NiTi2ZrSi4 (Pm, no. 6), -2.4% biaxial strain in the (001) plane
functional: LDA
cell volume per atom: 14.7 Å3/atom

C8H6F3NO (P-1, no. 2), at 4.5 GPa
functional: GW (G0W0@HSE06)
theoretical lowest direct band-gap energy E_dir: 5.685 eV

SnAg2PbS4 (I222, no. 23), started as I222 (form 1)
functional: HSE06
theoretical electronic band gap: 1.38 eV

Cu2LaSrGe12 (I4/mmm, no. 139), -1% biaxial strain in the (100) plane
functional: PET-OMat-S (machine-learned potential)
cell volume per atom: 20.9 Å3/atom